compound & symmetry & case & theory & remark & ΔE$_f$ [eV per atom] & experiment \\
\hline
titanium oxide TiO$_2$ & P6$_2$22, no. 180 & initial structure: P3221 & GGA-PBEsol & - & -2.98 & TiO2 (tetragonal (γ)): formation enthalpy -944 kJ/mol (298 K) \\
LaYFe$_2$CGe$_2$ & Cm, no. 8 & - & r²SCAN & - & -0.51 & - \\
Mg2SbP3 & Cmc21 & - & HSE & - & -0.30 & - \\
TiNiAl6 & C2/m & C2/m order with 83% unlike pairs & HSE & doubtful: it includes the strain energy of another functional's geometry & -0.30 & - \\
hafnium tantalum tin sulfide HfTaSnS$_6$ & Cm, no. 8 & - & HSE06+D3(BJ) & doubtful: it includes the strain energy of another functional's geometry & -1.16 & - \\
rubidium strontium rhodium fluoride RbSrRhF$_6$ & F$\bar{4}$3m, no. 216 & - & WC & - & -2.54 & - \\
HfIrGa5 & P4/mmm & - & r²SCAN & - & -0.44 & - \\
GdCN$_2$F & Cmcm, no. 63 & - & GGA-PBEsol & - & -1.71 & - \\
Ag$_2$CoSiTe$_4$ & I$\bar{4}$, no. 82 & - & HSE & not the ground state & -0.27 & - \\
Rh$_3$Pt$_5$ intermetallic & I$\bar{4}$m2, no. 119 & - & DFT-LDA & doubtful: it includes the strain energy of another functional's geometry & 0.01 & - \\
potassium scandium indium bromide KScIn$_2$Br$_6$ & R3, no. 146 & ordered, space group R3, 70% unlike pairs & MACE-MPA-0 (machine-learned potential) & - & -1.47 & - \\
Ga5N2As3 & R3m & - & SCAN+rVV10 & doubtful: it includes the strain energy of another functional's geometry & -0.14 & - \\
strontium lanthanum gallium oxide SrLaGaO$_4$ & I4mm, no. 107 & - & TPSS & - & -2.81 & - \\
lead vanadium sulfide PbVS$_3$ & Cmc2$_1$, no. 36 & ferromagnetically ordered & DFT-LDA & doubtful: it includes the strain energy of another functional's geometry & -0.70 & - \\
titanium zinc carbide Ti$_6$Zn$_2$C & Fm$\bar{3}$m, no. 225 & - & MACE-MPA-0 (machine-learned potential) & - & -0.32 & - \\
Cd4HgS5 & R-3m & - & MACE-MPA-0 (machine-learned potential) & - & -0.40 & - \\